DFT results

* Si–O bond cleavage by aqueous F⁻ in the low-k organosilicate cluster model Si(OSiH3)2(CH3)-OSiH3, explicit solvation by 3 further H2O, 1 mol dm⁻³ etchant, by an associative mechanism: ωB97M-V/SMD//B3LYP-D4 (remark: this method missed its lab check) ΔE_elec of the reactant complex vs. separated reactants -32.4 kJ mol⁻¹, electronic energy change from the separated reactants to the first transition state (forming the Si-F bond) -23.9 kJ mol⁻¹, relative electronic energy of the adduct intermediate (separated reactants set to zero) -33.9 kJ mol⁻¹, ΔE(TS2, Si–O cleavage) relative to separated reactants -0.4 kJ mol⁻¹, electronic energy of the product complex relative to the isolated reactants -5.3 kJ mol⁻¹
* BF3 on a clean silicon (100) surface, p(2×2) reconstruction with asymmetric (buckled) dimers, associative (non-dissociative) adsorption at 0.85 nm⁻²: r2SCAN+rVV10 (remark: at best metastable, as a reacted form is lower in r2SCAN+rVV10) E_def(surface) 0.04 eV, E(adsorbate in adsorbed geometry) − E(relaxed free adsorbate) 0.77 eV, interaction energy of the deformed adsorbate and surface -1.15 eV, E_ads,nl (nonlocal dispersion part of the adsorption energy) -0.14 eV, ΔZPVE upon adsorption -0.02 eV, highest harmonic wavenumber of the adsorbate 1280 cm^-1
* amorphous InGaZnO4, In atom (bonded to 5 O; to 6 O without the defect; 2.47 Å from the defect) at an O vacancy holding one H (charge -1; as H on metal; the missing O was bonded to 3 In and 1 Zn; nearest metals Zn at 1.6 Å, In at 2.0 Å, In at 2.3 Å, In at 2.5 Å and Ga at 3.6 Å): r²SCAN (remark: not checked against measurements; a learned potential made the glass; metals trap two of the electrons, and in HSE06 such forms are almost never as stable as charge +1; without the cell's charged background, about 0.2 eV higher per unit of positive charge; with the core hole its sign may differ) initial-state In 1s binding energy relative to the average for indium in the defect-free film -0.01 eV, initial-state chemical shift of the In 1s XPS binding energy from the same atom's defect-free value 0.11 eV
* bare a-HfO2 slab, etch step CHF3(g) → CF2 (near the surface, with no covalent bond to it) + F (on 1 Hf) + H (on 1 O) (CHF3 breaking its C-F bond), periodic surface cell, 1.19 nm² in area: transition-state theory on ωB97M-V//r2SCAN+rVV10 (remark: not checked against measurements; one patch of a glass that a learned potential made) base-10 logarithm of the forward rate per unoccupied site in s⁻¹, from the gas at 1 Torr, 600 °C 4.2, log10(k/s⁻¹) from the adsorbed state at 25 °C 5.0, log10(k/s⁻¹) from the adsorbed state at 250 °C 8.3, log10(k/s⁻¹) from the adsorbed state at 600 °C 10.2
* germanium-doped R3m InGaZnO4 with a dopant concentration of 3.1×10²¹ cm⁻³ (25% of the zinc sites), host crystal with unmixed Ga and Zn layers at its undoped r2SCAN lattice constants, regularly spaced neutral dopants, without spin-orbit effects: r²SCAN (remark: the same calculation in HSE06 missed its lab check) computed ΔEg (undoped host, same electron density, jellium background) -0.028 eV, blue shift of the absorption edge of the undoped host at the same electron concentration in jellium 2.698 eV, optical mass of the pristine host at the same free-electron density with compensating jellium 0.786 m₀, unscreened free-carrier plasma energy of the undoped crystal with as many electrons and a uniform neutralising background 3.28 eV
* amorphous indium gallium zinc oxide with an atomic ratio of In:Ga:Zn = 1:1:2, O atom (of a hydroxyl; neighbours Zn at 1.94 Å (which has 4 O), Zn at 2.14 Å (5 O), Zn at 2.16 Å (4 O); H at 0.967 Å; 0.97 Å from the defect) at interstitial H (charge +1; as a hydroxyl; nearest metals Zn at 2.5 Å, Zn at 2.6 Å, Zn at 2.6 Å, Zn at 2.9 Å and Zn at 3.0 Å): r²SCAN (remark: not checked against measurements; a learned potential made the glass; includes a lasting rearrangement of the glass; without the cell's charged background, about 0.2 eV higher per unit of positive charge; with the core hole its sign may differ) initial-state O 1s binding energy relative to the average for oxygen in the defect-free film 1.19 eV, initial-state chemical shift of the O 1s XPS binding energy from the same atom's defect-free value 1.19 eV
* the reaction Ru(acac)3* → Ru(acac)2* + acac* on Ru(0001), acac: acetylacetonate: harmonic transition-state theory on r2SCAN+rVV10//rev-vdW-DF2 (remark: the same calculation in rev-vdW-DF2 missed its lab check on barriers; an adsorbed state has a lower form, perhaps behind a barrier; DFT didn't follow the whole path) log10(kf/s⁻¹) at 200 °C 8.3, log10(kf/s⁻¹) at 300 °C 9.0, log10(kf/s⁻¹) at 400 °C 9.6
* single hydrogen atom at an oxygen vacancy site in amorphous In-Ga-Zn oxide, cation ratio In:Ga:Zn = 5:1:6, mean of the values at the individual sites: HSE06 + transition-state theory with r2SCAN prefactors (remark: a learned potential made the glass; not checked against measurements; in r2SCAN it would probably ionise first at some sites) log10(k/s⁻¹) of the lowest-barrier metal-to-metal H hop at 100 °C, q = +1 -5.6, log10(k/s⁻¹) of the lowest-barrier metal-to-metal H hop at 250 °C, q = +1 -0.3, log10(k/s⁻¹) of the lowest-barrier metal-to-metal H hop at 400 °C, q = +1 2.7
* K2Mg5Sn3 (I4/mmm, no. 139), r²SCAN geometry: HSE06 + Boltzmann transport with a constant mean free path (remark: the same calculation in r2SCAN missed its lab check; so anisotropic that a polycrystal's value can lie far from the mean) nH(295 K) from the magnitude of the mean Hall coefficient 0.311 ×10²² cm⁻³, Hall mobility per nm of mean free path at 295 K 2.32 cm² V⁻¹ s⁻¹
* clean TiC(100) surface with an adsorbed Ta_3 cluster, no chemical reaction with the support: r2SCAN+rVV10 (remark: this method missed its lab check; rests on an intact structure that is metastable against reacting with the surface) energy of the heaped or upright form less the flat-lying form 3.00 eV
* a-Si2N2O surface with 1.7 NH2 nm⁻², 3.4 OH nm⁻² and 3.4 NH nm⁻², reaction O-H* + MoF6 → O-MoF5* + HF, 1.18 nm² of surface per supercell: r2SCAN+rVV10 (remark: this method missed its lab check on barriers; its edge-sharing tetrahedra may be unusually reactive; one patch of a glass that a learned potential made; the slab has a lower form) TS energy relative to separated reactants -0.54 eV
* surface-bound SiCl2I2 on silicon-terminated C54-TiSi2(111): rev-vdW-DF2 nearest-neighbour I_ads–Ti_surf distance 3.12 Å, Cl–Si bond length in the adsorbate 2.05 Å, longest Si-I bond length in the adsorbate 2.52 Å
* β-Si3N4 (P63/m), Ir on Si's site: HSE (remark: the carriers may be the host's own; a charge may not be stable; a further charge may be stable) lowest thermodynamically stable charge state -5 e
* gas-phase formation of Si(CH2CH3)(CH3)3 and Zn(C2H5)(CH3) from Si(CH3)4 and Zn(C2H5)2 via ligand exchange: ωB97M-V//ωB97X-D3(BJ) Eckart κ(T) for the highest transition state at T = 100 °C 1, Eckart κ(T) for the highest transition state at T = 200 °C 1, Eckart κ(T) for the highest transition state at T = 300 °C 1, Eckart κ(T) for the highest transition state at T = 400 °C 1
* (101) surface of α-cristobalite SiO2 with a single-silanol density of 4.9 nm⁻², C atom (in C5H9N2, which has no bond to the surface; bonded to H, C and N; one of 2 alike) of reacted 1,3-dimethylimidazol-2-ylidene (turned into C5H9N2 (with H from the slab, with no bond to the surface)), adsorbed at a surface density of 0.61 × 10¹⁴ per cm²: PBEsol ΔSCF on r2SCAN+rVV10 geometries (remark: its lab check passed, but had no case like this; other products may be lower) C 1s core ionization energy (relative to the vacuum level of the surface with no adsorbate, calibrated using one experimental peak) 292.17 eV
* wurtzite GaN (P63mc), interstitial Mg, in the lowest form on its migration path: GGA-PBEsol (remark: a rival form or path lies close; not checked against measurements) algebraically smallest eigenvalue of Pij, the elastic dipole tensor, in the +2 charge state with EF at the valence-band edge (positive if the crystal expands) 7.4 eV, middle of the three eigenvalues of the elastic dipole P, charge state q = +2, Fermi level pinned at the VBM, P > 0 for expansion 17.2 eV, elastic dipole tensor, max. principal value (q = +2, EF at VBM, > 0 for expansion) 17.2 eV
* Ti(NH)Br4(ads) → TiBr4(ads) + NH(ads) on mixed-terminated (N/Ti) TiN(100): harmonic transition-state theory on rev-vdW-DF2 (remark: this method missed its lab check on barriers) log10(kf/s⁻¹) at 200 °C -9.7, log10(kf/s⁻¹) at 300 °C -5.8, log10(kf/s⁻¹) at 400 °C -3.0, log10 of the backward rate constant in site⁻¹ s⁻¹ at 300 °C and unit coverages -2.9
* gas-phase reaction Cr(guan)3 → Cr(guan)2 + guan, guan: N,N'-diisopropyl-2-dimethylamidoguanidinato: ωB97M(2)//PBE0-D3(BJ) (remark: not checked against measurements) DH_298 (bond dissociation enthalpy) 272.5 kJ mol⁻¹
* amorphous SiOₓ (x = 1.5) containing one interstitial Mg atom, q = +1, average of the lowest-energy sites of the cells: r²SCAN (remark: the glass is a bond-switching model) total magnetisation 1 Bohr magnetons
* clean α-Al2O3(0001) surface, surface Al atom (bonded to 3 O, and to O of the adsorbate; 0.4 Å above the adsorbate-free surface's top heavy atom) beside reacted hexafluoroacetylacetone (enol) (split into C5HF6O2 (on Al) and H (on O)), adsorbed at a surface density of 0.73 × 10¹⁴ per cm²: HSE06 ΔSCF on r2SCAN+rVV10 geometries (remark: its lab check passed, but had no case like this; other products may be lower) EB(Al 2p3/2) − EB(substrate Al 2p3/2) 0.81 eV
* the intermediate in the aqueous cleavage of the Ge-O bond of GeH2(GeH3)-OH (a cluster model of germanium) by HCl, 3 further explicit waters, etchant at 1 mol/L, its parts already together, associative path; at this point: adduct: B3LYP-D4/C-PCM Ge–O distance to the leaving group 2.353 Å, germanium–chlorine distance in the new bond 2.406 Å, bond angle between the newly attached and departing groups 174 degrees
* electron-induced heterolytic dissociation FeH2(CO) → FeH2⁻ + CO⁺ in the gas phase: B2GP-PLYP-D3(BJ)//ωB97X-D3(BJ) (remark: not checked against measurements; a ground state's spin is unsure; spin-contaminated) thermochemical threshold at 0 K 13.70 eV
* H2O* + O* → 2 OH* on the Mo(321) surface: r2SCAN+rVV10//rev-vdW-DF2 (remark: not checked against measurements) ΔE_rxn (species adsorbed separately) -1.05 eV
* bare Co(0001), reaction [C5H7O2]* + Ru(tmm)(CO)3 → [C5H7O2]Ru(tmm)(CO)2* + CO (Ru(tmm)(CO)3 = tricarbonyl(trimethylenemethane)ruthenium) at a full inhibitor layer of acetylacetone (enol) (bound by Hacac → C5H7O2* + ½ H2; 2.7 per nm²), 1.47 nm² cell: r2SCAN+rVV10 (remark: not checked against measurements; the separated products may be too high) reaction energy between isolated reactants and isolated products 1.45 eV